First-principles data

When Sr2NbAgO6 (space group Fm-3m) is calculated with GGA-PBE, the computed E_g is 0.0 eV.

We ran WC on triclinic Sn₃Se₂S₄ (space group P-1) (remark: doubtful: it includes the strain energy of another functional's geometry) and found that its ΔH_f is -0.5 eV per atom.